First-principles data

When Ni5B2 (nickel boride) [#65] is calculated with SevenNet-0 (machine-learned potential), the G_Hill is 56.07 GPa, the polycrystalline Young's modulus (Hill) is 153.6 GPa, the ν (Hill average) is 0.369, the longitudinal wave velocity of the polycrystalline aggregate is 5.793 km/s, the speed of sound (shear waves, polycrystal) is 2.637 km/s and the Debye temperature ΘD from the average sound velocity is 421.3 K. When TlScF6 (thallium scandium fluoride) [#148] is calculated with PBEsol, the G_Hill is 16.32 GPa, the polycrystalline Young's modulus (Hill) is 32.62 GPa, the elastic tensor component C11 is 29.60 GPa, the elastic tensor component C12 is -12.92 GPa and the elastic tensor component C13 is 11.20 GPa. When the Ti-Mo compound TiMo3 [#166] (+3% biaxial strain in the (11-20) plane) is calculated with r2SCAN, the unit-cell parameter c is 2.875 angstrom, the calculated density is 8.639 g/cm3, the average nearest-neighbor distance is 2.686 angstrom, the shortest center-to-vertex distance in the Mo coordination polyhedron is 2.686 angstrom, the first-shell Mo bond distance (max.) is 2.875 angstrom and the strain along the (11-20) plane normal is -2.947 %. When Rb2AgCrI6 [P-3m1] is calculated with PBEsol (remark: doubtful), the average electron effective mass is 1.05 m0. We ran r2SCAN on ordered Sr0.75Ca0.25ZrO3 [#111] and found that its average electron effective mass is 0.75 m0. When Y2CrPt3Si4 [P-4m2] is calculated with SevenNet-l3i5 (machine-learned potential), the G_Hill is 36.54 GPa, the polycrystalline Young's modulus (Hill) is 101.1 GPa, the elastic tensor component C11 is 192.3 GPa, the elastic tensor component C12 is 97.48 GPa, the elastic tensor component C13 is 134.7 GPa and the elastic tensor component C33 is 190.2 GPa. We ran r2SCAN on the Ti-Pd-Sn compound Ti6PdSn [#148] and found that its unit-cell edge length a is 7.255 angstrom, its unit-cell parameter c is 8.889 angstrom, its calculated density is 6.298 g/cm3 and its average nearest-neighbor distance is 2.574 angstrom. We ran rVV10 on C9H5N [#2] (at 2 GPa) (remark: doubtful) and found that its average electron effective mass is 2.72 m0. We ran rev-vdW-DF2 on the Ru-Rh-Al compound RuRh2Al3 [#164] (remark: doubtful: it includes the strain energy of another functional's geometry) and found that its formation enthalpy is -0.97 eV per atom. When Al4NP2As [Pm] is calculated with GFN1-xTB (tight binding), the wavenumber of the lowest-lying optical phonon at the Brillouin zone centre (negative if imaginary) is 66.70 1/cm. When Pd3Cu2In2 [R-3m] (+0.5% biaxial strain in the (0001) plane) is calculated with r2SCAN+SOC, the calculated E_gap is 0.00 eV. When FeGe2 (iron digermanide) [#136] is calculated with rSCAN, the formation enthalpy is 0.13 eV per atom. We ran r2SCAN on ordered Hf0.5Zr0.5TiAs [#65] and found that its density of states within about 0.4 eV of the Fermi energy is 0.536 states/eV per atom and its total-energy difference E − E(ordered I4mm) is -0.020 meV/atom. We ran r2SCAN on ZnSnAsP [#24] and found that its atomic volume is 23.9 Å^3/atom. When C6H10Se6 [#5] (at 6 GPa) is calculated with GW (G₀W₀@HSE06), the calculated smallest valence-to-conduction band gap at the same k-point is 2.435 eV. We ran SevenNet-0 (machine-learned potential) on Zn2TaN3 (zinc tantalum nitride) [#12] and found that its wavenumber of the lowest-lying optical phonon at the Brillouin zone centre (negative if imaginary) is 32.54 1/cm. When Al7P2As4Sb [#160] (at 4 GPa) is calculated with GFN1-xTB (tight binding), the atomic volume is 20.9 Å^3/atom. We ran HSE06 on Sn3HfO8 [C222] and found that its bulk modulus B0 is 178 GPa. We ran r2SCAN on Sc2TiCu [P4/mmm] (-1% uniaxial strain along [001]) and found that its density of states within about 0.2 eV of the Fermi energy is 1.150 states/eV per atom, its mean Fermi speed is 2.405 10⁵ m/s, its E_strained − E_unstrained is 0.358 meV/atom and its uniaxial normal stress (compression negative) is -0.585 GPa. When BaCoO2H [P4/mmm] is calculated with MACE-MPA-0 (machine-learned potential) (remark: without LO-TO splitting), the ω_max(Γ) is 756 1/cm. We ran rev-vdW-DF2 on ordered GaTe0.25Se0.75 [#8] and found that its hole effective mass mh* harmonically averaged over directions is 0.182 m0. When CsAlSe2 (cesium aluminum selenide) [#15] is calculated with r2SCAN, the calculated smallest valence-to-conduction band gap at the same k-point is 3.415 eV. We ran N12 on SrPdF6 (strontium palladium fluoride) [#166] (remark: doubtful) and found that its average electron effective mass is 1.62 m0. We ran N12 on C2N2Se4 [P21/c] and found that its hole effective mass mh* harmonically averaged over directions is 1.477 m0. When Ni6In2BiSb (nickel indium bismuth antimonide) [#187] is calculated with optPBE-vdW, the atomic volume is 16.6 Å^3/atom. When the Ti-Co-Ir-Bi compound Ti4Co3IrBi4 [#215] is calculated with PET-OMat-S (machine-learned potential), the atomic volume is 19.0 Å^3/atom. When Pt2FeNi2Si2 (platinum iron nickel silicide) [#12] (spins parallel) is calculated with LDA (VWN), the largest on-site spin moment is 1.664 Bohr magnetons. When LiICl2 [#194] is calculated with HSE06, the average electron effective mass is 0.53 m0. We ran PET-OMat-S (machine-learned potential) on the Fe-Pd-Ni compound FePd3Ni4 [#139] and found that its atomic volume is 12.7 Å^3/atom. When VNiSb (vanadium nickel antimonide) [#62] (on the lattice of VNiAs) is calculated with rMS-RPBEl, the density of states within about 0.4 eV of the Fermi energy is 0.780 states/eV per atom. We ran MACE-MPA-0 (machine-learned potential) on the Mn-Ni compound Mn5Ni [#194] and found that its G_Hill is 75.36 GPa, its polycrystalline Young's modulus (Hill) is 192.2 GPa, its elastic tensor component C11 is 257.4 GPa, its elastic tensor component C12 is 117.2 GPa, its elastic tensor component C13 is 68.10 GPa and its elastic tensor component C33 is 265.0 GPa. We ran PBEsol on Cu2ZnPbS2Se2 [#1] and found that its formation enthalpy is -0.34 eV per atom.